Calculated properties

We ran DFT-LDA on HfN (space group F-43m) and found that its electronic density of states near the Fermi level (within about 0.2 eV) is 0.332 states/eV per atom and its average Fermi velocity is 7.235 10⁵ m/s.
When tetragonal SnCdS2 (space group P4mm, No. 99) (at a pressure of 1 GPa) is calculated with DFT (PBEsol) (remark: doubtful), the electronic density of states near the Fermi level (within about 0.2 eV) is 0.198 states/eV per atom.
We ran DFT (PBEsol) on Ca6SnSiN2 (space group Fm-3m) and found that its electronic density of states near the Fermi level (within about 0.2 eV) is 0.787 states/eV per atom, its arithmetic mean of the Voigt and Reuss shear moduli is 39.62 GPa, its polycrystalline Young's modulus (Hill) is 97.40 GPa, its C11 is 103.1 GPa, its C12 is 38.36 GPa and its C44 is 45.33 GPa.
We ran optB88-vdW on monoclinic W2MoGeSi5 (space group Cm, No. 8) (uniaxial strain ∥ [001]: +3%, transverse dimensions constant) and found that its electronic density of states near the Fermi level (within about 0.2 eV) is 0.136 states/eV per atom, its strain-induced change in total energy is 13.95 meV per atom and its uniaxial stress (tension positive) is 10.16 GPa.
When Sb2S2Te (space group I4/mmm) (at 4 GPa) is calculated with DFT (PBEsol) (remark: doubtful), the electronic density of states near the Fermi level (within about 0.2 eV) is 0.120 states/eV per atom.
We ran DFT-LDA on trigonal W2ZrS6 (space group P3m1, No. 156) (remark: doubtful) and found that its electronic density of states near the Fermi level (within about 0.2 eV) is 0.144 states/eV per atom.
We ran DFT (PBE) on tetragonal Pb2CGe (space group P-4m2, No. 115) and found that its electronic density of states near the Fermi level (within about 0.2 eV) is 0.363 states/eV per atom and its average Fermi velocity is 4.097 10⁵ m/s.
When orthorhombic CoNiB (space group Fmmm, No. 69) is calculated with DFT-LDA, the electronic density of states near the Fermi level (within about 0.2 eV) is 0.822 states/eV per atom, the electron spin polarization in an energy window around E_F is -2.19 % and the maximum atom-resolved spin moment is 0.350 μ_B.
When monoclinic Ag3CuIn2Sn2 (space group Pm, No. 6) is calculated with DFT (PBE), the electronic density of states near the Fermi level (within about 0.2 eV) is 0.390 states/eV per atom.
We ran DFT (PBEsol) on tetragonal Ti2AgZn (space group P4/mmm, No. 123) and found that its electronic density of states near the Fermi level (within about 0.2 eV) is 1.267 states/eV per atom, its average Fermi velocity is 2.946 10⁵ m/s, its electron spin polarization in an energy window around E_F is -2.59 % and its maximum atom-resolved spin moment is 0.068 μ_B.
We ran DFT-LDA on LaB6 (space group Pm-3m) and found that its electronic density of states near the Fermi level (within about 0.2 eV) is 0.117 states/eV per atom.
When costibite CoSbS (space group Pmn21) (at 7.5 GPa) is calculated with DFT-LDA, the electronic density of states near the Fermi level (within about 0.2 eV) is 0.165 states/eV per atom.